Calculated properties

We ran hybrid DFT (HSE06) on a vanadium-on-aluminum substitution in rhombohedral LaAlO3 in R-3c (in its lowest form at each charge) (remark: rough, as the host's stress is far from linear; not checked against measurements) and found that its pressure coefficient of ε(+2/+1) − EV is 7 meV/GPa and its pressure coefficient of the depth of the (+2/+1) charge transition level below the conduction band edge is -16 meV/GPa.